Calculated properties

cubic double perovskite Ba₂MgWO₆, under uniaxial strain of -4.5% in the [001] direction by MACE-MPA-0 (machine-learned potential) => energy relative to the unstrained cell 14.24 meV/atom, uniaxial stress, positive in tension -7.844 GPa
rhombohedral Ni₄GeSi₃ in R3, rhombohedral, (0001) in-plane biaxial strain of +1.2% by DFT-PBEsol => volume 11.7 Å³/atom
orthorhombic EuHgSe₂ in Pmc2₁, orthorhombic by PBE+U => volume 29.1 Å³/atom
monoclinic Hf₅ZrCN₅ in Cm, monoclinic, under uniaxial strain of -0.8% in the [001] direction by DFT-r2SCAN => volume 11.8 Å³/atom
monoclinic Ta₃WSi₈ in C2, monoclinic by DFT-PBEsol => formation energy -0.26 eV/atom
monoclinic KVSe₂ in C2/c, monoclinic by DFT-PBEsol => mean distance from the V site to its 4 nearest neighbours 2.349 Å
hexagonal Sc₂InAlO₆ in P-6m2, hexagonal by MACE-MPA-0+D3(BJ) (machine-learned potential) => formation energy -3.03 eV/atom
monoclinic Sc₃AlO₆ in Cm, monoclinic by SevenNet-0 (machine-learned potential) (remark: without LO-TO splitting) => highest zone-center phonon frequency 695 cm-1
rhombohedral Co₄Al₃Si in R3, rhombohedral, +1.6% biaxial (0001) strain at constant perpendicular cell length by DFT-PBEsol => calculated band gap 0.00 eV
tetragonal TiIrO₄ in I-4m2, tetragonal, under uniaxial strain of -1% in the [110] direction by CHGNet 0.3.0 (machine-learned potential) => volume 12.0 Å³/atom
trigonal Ce₂ZrO₆ in P-3m1, trigonal by DFT-PBE => lattice constant a 3.801 Å, lattice constant c 9.193 Å, density 6.750 g/cm³, mean distance to the nearest neighbour 2.266 Å, shortest distance from O to its first shell of neighbours 2.157 Å, longest distance from O to its first shell of neighbours 2.734 Å
GaAlS3 in Cc, +1.5% biaxial strain in the (001) plane, other dimensions held by DFT-PBE => mean electron effective mass 0.40 m_e